First-principles data

Task: estimate the r2SCAN+rVV10 result for C18H13N5 (space group P-1).
Answer: distance to the next valence band 0.00 eV

Task: estimate the r²SCAN result for CaPdPtGa2 (space group P4/nmm).
Answer: plasma frequency 4.20 eV, rms Fermi velocity 4.72 ×10⁵ m/s, resistivity times mean free path 14.9 ×10⁻¹⁶ Ω m², lowest plasma frequency 3.65 eV, highest plasma frequency 4.44 eV and resistivity times mean free path along best axis 12.6 ×10⁻¹⁶ Ω m²

Q: What does r2SCAN+rVV10 give for TlHg3Cl7 (space group C2/m)?
A: The electrons per atom (filled shells, Tl 6s) is 2.0, the band centre from the valence band top (filled shells, Tl 6s) is -3.15 eV, the electrons per atom (filled shells, Tl 6p) is 0.7, the electrons per atom (filled shells, Hg 5d) is 9.9, the band centre from the valence band top (filled shells, Hg 5d) is -5.77 eV and the electrons per atom (filled shells, Cl 3p) is 5.5.

Task: estimate the r²SCAN result for zircon-type TmPO4.
Answer: mean Bader basin volume (Tm) 11.5 Å³, mean Bader basin volume (P) 2.7 Å³ and mean Bader basin volume (O) 13.7 Å³

Q: What does r²SCAN give for FrZnF3 (space group Pm-3m)?
A: The mean Bader basin volume (Fr) is 29.8 Å³, the mean Bader basin volume (Zn) is 9.4 Å³ and the mean Bader basin volume (F) is 13.0 Å³.

Task: estimate the r²SCAN result for CaO2 (space group I4/mmm).
Answer: electrons per atom (filled shells, O 2p) 4.7 and band centre from the valence band top (filled shells, O 2p) -3.29 eV

Task: estimate the r2SCAN+rVV10 result for Ba(OH)Br·4H2O (space group P-1).
Answer: calculated least direct gap 4.78 eV

Q: What does r2SCAN+U give for Ni3TeO6 (space group R3)?
A: The electron effective mass is 0.40 m_e.